Computed values

1. amorphous SiO2 slab bearing 4.1 OH per square nanometer of surface, band of the wag of CH2 bonded to two C (one mode per cell) at the reacting site before the step O-H* + O-Si(nPr)Cl2* → (O)2Si(nPr)Cl* + HCl (earlier: Si(nPr)Cl3 binds at O-H and loses Cl as HCl), simulation cell of 1.5 nm²: r2SCAN+rVV10 (remark: one small patch, and a learned potential made the glass) relative weight of the specified vibration in the band 69 %